DFT results

Q: What does B3LYP-D4/C-PCM with 12 explicit outer waters give for C₆H₅O₃⁻ in water (singlet; ligand, in any protonation state: maltolate)?
A: The average number of H-bonds donated to outer-shell waters is 0.0 and the average number of H-bonds accepted from outer-shell waters is 5.

Q: What does B3LYP-D4/C-PCM with 12 explicit outer waters give for C₉H₆NO⁻ in water (singlet; ligand, in any protonation state: 8-hydroxyquinolinate)?
A: The average number of H-bonds donated to outer-shell waters is 0.0 and the average number of H-bonds accepted from outer-shell waters is 4.

Q: What does B3LYP-D4/C-PCM with 12 explicit outer waters give for C₃H₇NO₂(aq) (singlet, protonated at amine N; ligand, in any protonation state: β-alaninate)?
A: The average number of H-bonds donated to outer-shell waters is 1.7 and the average number of H-bonds accepted from outer-shell waters is 4.7.